Calculated properties

According to B3LYP-D4/C-PCM, zinc–oxygen bond breaking in Zn(OH)(H2O)2–OSn(OH)3 on reaction with H3PO4 in water (cluster model of an oxide of indium, gallium, zinc or tin, for example IGZO or ITO) (3 additional explicit water molecules, 1 M etchant, pathway in which the metal first binds the incoming group) (remark: this method missed its lab check; the metal has fewer neighbors than in many solids, so may react far more easily than its film; the metal may hold too few waters; ωB97M-V's barriers on metals are below measured ones; forms with a further bridge, which can be much lower, were left out) has a free energy difference at 25 °C between the two points that fix the ωB97M-V barrier (upper minus lower) of 11.6 kJ/mol.